Q: What does GGA-PBEsol give for TaV2Ge2 [P4/mbm]?
A: The formation energy from the elements is -0.31 eV per atom.

Q: What does LDA give for the (001) surface plane of NbGe [P213] (film thickness 15.3 Å)?
A: The electron work function is 4.37 eV.

Task: estimate the GGA-PBEsol result for Zn5In2TeSe7 [Cm].
Answer: electron band mass 0.09 m₀

Q: What does HSE06 give for Si substituting for Al (site 2 of 2) in InAlSb2 [R3m] (1 in 8)?
A: The computed energy separation between the highest filled and lowest empty states is 0.000 eV.

Q: What does LDA give for the (100) surface plane of NaO2Cl [C2/c] (film thickness 8.7 Å) (remark: doubtful: it includes the strain energy of another functional's geometry)?
A: The γ_surf is 0.29 J/m².

Q: What does r²SCAN give for the (111) surface of Rb2TaCl6 [Fm-3m] (5.7 Å film)?
A: The mean distance to the closest neighbouring atom is 2.631 Å, the separation of the film's two opposite outermost atomic planes is 2.782 Å and the closest atom–atom distance is 2.412 Å.

Task: estimate the r²SCAN result for a copper-on-gallium substitution in LaAu5Ga2Sn [P4/mmm] (substituted fraction x = 1/8).
Answer: substitution energy E_sub 0.70 eV

Task: estimate the BLYP result for CdCo2F6 [P-31m].
Answer: maximum site-projected spin moment 2.656 μB